compound, symmetry, case, method, result, observed
Ti5RhS10, P-1, -, r2SCAN, electric field gradient (EFG) V_zz at rhodium nuclei -1.45 ×10²¹ V/m²; EFG asymmetry parameter η at the Rh site 0.95, -
Sn2PtIr, Pmma, -, r2SCAN, hyperbolic spectral bandwidth Δ(ħω) 0.00 eV; average interband ε₂ between 800 and 2500 nm 19, -
Pd3ErS4, Pm-3n, -, r2SCAN, free-carrier plasma frequency 2.51 eV; root-mean-square Fermi velocity 3.01 ×10⁵ m/s; ρ_0 × λ 27.7 ×10⁻¹⁶ Ω m², -
Rb2K2RuO4, C2/m, -, r2SCAN, hole effective mass at 16° from [101] 42 m_e, -
RuIr2, Immm, 193Ir Mössbauer spectrum, r2SCAN, isomer shift at Ir nuclei with respect to a metallic Ir absorber 0.49 mm/s, -
Ag2Sr2Ge, C2/m, -, r2SCAN, "ħω_p (intraband, unscreened) 2.13 eV; lowest of the three principal unscreened plasma energies 1.06 eV; ħω of the lowest plasmon 9.82 eV; quasi-static Q_LSPR (−ε_1/ε_2) at 633 nm 0.20; opaque-surface solar absorptance α_sol 46 %; visible light transmittance of a 10 nm film 37 %", -
SnCrYO6, Cc, -, r²SCAN+U, magnetic moment 0.11 μB/atom, -
Ag3PtBa2, Fmmm, -, r2SCAN, interband imaginary permittivity ε″ at 0.5 eV 13; interband imaginary permittivity ε″ at 0.75 eV 12; interband imaginary permittivity ε″ at 1 eV 11; interband imaginary permittivity ε″ at 1.25 eV 17; interband imaginary permittivity ε″ at 1.5 eV 15; interband imaginary permittivity ε″ at 2 eV 12, -
Y6PSe2S3, C2/m, -, r2SCAN, elastic stiffness C46 27.9 GPa, -
La2Co4GaAl, P-3m1, -, r2SCAN, occupation n_4s per Ga atom 1.2; occupied Ga 4s band centre relative to E_F -7.24 eV; occupation n_4p per Ga atom 2.6; occupied Ga 4p band centre relative to E_F -2.82 eV; occupation n_3p per Al atom 2.5; occupied Al 3p band centre relative to E_F -2.66 eV, -
Ag4Sr2GeSb3, P-4m2, -, r²SCAN+rVV10, average interband ε₂ between 800 and 2500 nm 27, -
PtLi4, I4/m, -, r2SCAN, shortest Li–Li distance 2.58 Å; minimum lithium–platinum bond distance d_min 2.67 Å, -
SnK2Cl4F2, C2/m, -, r²SCAN+rVV10, Bader volume averaged over K sites 20.6 Å^3; Bader volume averaged over Sn sites 11.1 Å^3; Bader volume averaged over Cl sites 31.5 Å^3; Bader volume averaged over F sites 17.2 Å^3, -
Rb3Ca2PaO6, C2/m, -, r2SCAN, mean atomic volume 17.4 Å³/atom, -
IrRh3Ge4, Pm, -, r2SCAN, reflectance at a wavelength of 450 nm 48 %; reflectance at a wavelength of 550 nm 49 %; reflectance at a wavelength of 633 nm 47 %; reflectance at a wavelength of 650 nm 47 %, -
AgReBr6, R-3, -, r²SCAN+rVV10, bulk resistivity times mean free path along the axis where the product is largest 76.7 ×10⁻¹⁶ Ω m²; transport spin polarization 100 %, -
TiMgN2, I41/amd, -, GW (G0W0@HSE06), calculated lowest direct bandgap 0.94 eV; QP renormalization factor Z_VBM 0.77; QP renormalization factor Z_CBM 0.78, -
Sc2O2Te, P63/mmc, -, r2SCAN, interband imaginary permittivity ε″ at 0.5 eV 0.00; interband imaginary permittivity ε″ at 0.75 eV 0.01; interband imaginary permittivity ε″ at 1 eV 0.23; interband imaginary permittivity ε″ at 1.25 eV 1.0; interband imaginary permittivity ε″ at 1.5 eV 3.1; interband imaginary permittivity ε″ at 2 eV 3.7, -
Au5Ag6Sb, C2/m, -, r2SCAN, occupation n_4d per Ag atom 9.9; occupied Ag 4d band centre relative to E_F -4.79 eV; occupation n_5d per Au atom 9.8; occupied Au 5d band centre relative to E_F -4.42 eV; occupation n_5s per Sb atom 1.8; occupied Sb 5s band centre relative to E_F -9.54 eV, -
CaLa2CoO6, P21/c, -, r²SCAN+U, elastic stiffness C11 238 GPa; elastic stiffness C12 131 GPa; elastic stiffness C13 104 GPa; elastic stiffness C22 186 GPa; elastic stiffness C23 89.8 GPa; elastic stiffness C33 251 GPa, -
KNiAsO4, R-3, -, r²SCAN+U, Ni NQCC (absolute value) 0.271 MHz; highest NQR transition frequency for Ni 0.136 MHz; electric field gradient (EFG) V_zz at arsenic nuclei -6.02 ×10²¹ V/m²; EFG asymmetry parameter η at the As site 0.00; As NQCC (absolute value) 45.3 MHz; highest NQR transition frequency for As 22.6 MHz, -
V8C7, P4332, -, r2SCAN, elastic stiffness C11 539 GPa; elastic stiffness C12 123 GPa; elastic stiffness C44 178 GPa, "C11 = 527 GPa, C12 = 105 GPa, C44 = 159 GPa"
AlSc3O, Cmcm, -, r2SCAN, calculated band gap 0.00 eV, -
TaCu3Te3Se, R3m, -, r²SCAN+rVV10, bulk modulus B 39 GPa, -